{"formula": "Pb(SCN)Cl", "sg": "Pnma, no. 62", "xc": "r2SCAN", "electric field gradient Vzz at Cl [×10²¹ V/m²]": -3.61, "η of the EFG at Cl": 0.20, "magnitude of CQ(Cl) [MHz]": 7.13, "highest-frequency Cl NQR line [MHz]": 3.59}
{"formula": "Tl2H2S", "sg": "C2/m, no. 12", "xc": "r²SCAN+rVV10", "electric field gradient Vzz at S [×10²¹ V/m²]": -0.26, "η of the EFG at S": 0.61, "magnitude of CQ(S) [MHz]": 0.434, "highest-frequency S NQR line [MHz]": 0.230}
{"formula": "Ni2BiAs", "sg": "Pbcm", "xc": "r2SCAN", "electric field gradient Vzz at Bi [×10²¹ V/m²]": -20.3, "η of the EFG at Bi": 0.63, "magnitude of CQ(Bi) [MHz]": 207, "highest-frequency Bi NQR line [MHz]": 33.4, "electric field gradient Vzz at As [×10²¹ V/m²]": -2.54, "η of the EFG at As": 0.77}
{"formula": "Ba2Bi2O5", "sg": "P4/mmm", "xc": "r2SCAN", "electric field gradient Vzz at Bi [×10²¹ V/m²]": -21.3, "η of the EFG at Bi": 0.00, "magnitude of CQ(Bi) [MHz]": 218, "highest-frequency Bi NQR line [MHz]": 36.3}
{"formula": "sodium iron phosphate", "sg": "Pnma, no. 62", "xc": "r²SCAN+U", "electric field gradient Vzz at Na [×10²¹ V/m²]": 1.54, "η of the EFG at Na": 0.37, "magnitude of CQ(Na) [MHz]": 3.88, "highest-frequency Na NQR line [MHz]": 1.98, "electric field gradient Vzz at Fe [×10²¹ V/m²]": 17.4, "η of the EFG at Fe": 0.51}
{"formula": "La4RhGe", "sg": "P21/m, no. 11", "xc": "r2SCAN", "electric field gradient Vzz at Rh [×10²¹ V/m²]": 9.96, "η of the EFG at Rh": 0.90, "electric field gradient Vzz at Ge [×10²¹ V/m²]": -5.35, "η of the EFG at Ge": 0.19, "magnitude of CQ(Ge) [MHz]": 25.3, "highest-frequency Ge NQR line [MHz]": 4.21}
{"formula": "NiPd4Pt", "sg": "P2/m, no. 10", "xc": "r2SCAN", "electric field gradient Vzz at Ni [×10²¹ V/m²]": 2.34, "η of the EFG at Ni": 0.91, "magnitude of CQ(Ni) [MHz]": 9.18, "highest-frequency Ni NQR line [MHz]": 5.18}
{"formula": "C2H7GdO8S", "sg": "P-1, no. 2", "xc": "r²SCAN+rVV10", "electric field gradient Vzz at Gd [×10²¹ V/m²]": 5.52, "η of the EFG at Gd": 0.48, "magnitude of CQ(Gd) [MHz]": 170, "highest-frequency Gd NQR line [MHz]": 88.0, "electric field gradient Vzz at S [×10²¹ V/m²]": -1.02, "η of the EFG at S": 0.91}